Calculated properties

Within r2SCAN+rVV10, initially bare anatase TiO2(101), after replacing 5.2 O per nm² by S (surface area of 1.16 nm² per cell) is found to have a shift of the vacuum level from the unmodified surface (against the potential deep in the slab) of 0.78 eV.